At the r2SCAN+rVV10 level, the reaction Si-H* + HfCp(NMe2)3 → Si-Hf(C5H5)(NMe2)2* + HNMe2 (HfCp(NMe2)3 = (cyclopentadienyl)tris(dimethylamido)hafnium) on β-Si3N4(0001) with 6.0 Si-H and 6.0 NH per nm² (1.50 nm² cell) shows a Bader net atomic charge of the reacting Si at the saddle point of 1.88 e, a Bader net atomic charge of the reacting H at the saddle point of 0.36 e, a Bader net atomic charge of the reacting Hf at the saddle point of 2.33 e and a Bader net atomic charge of the reacting N at the saddle point of -1.21 e.